[scalar-relativistic PBE0] an isolated pair of neutral Os and Hg atoms, lowest electronic state found, spin-unrestricted (remark: unlike r2SCAN's): net number of unpaired spins (2 Å apart) = 2
[HISS + one-dimensional multiphonon theory with HSE06 coupling] InGaZnO4 (space group P2/m), interstitial O next to interstitial O, with its cations ordered, net spin 1 μB at charge -1 and 0 μB at charge -2 (remark: one charge is never the lowest (negative U); the pair isn't bound at some charges; from an extrapolated curve; other routes probably dominate; such values missed their lab check badly, and real capture can be far faster): direct multiphonon capture cross-section at 300 K (hole capture at charge -2) = 6.6e-17 cm²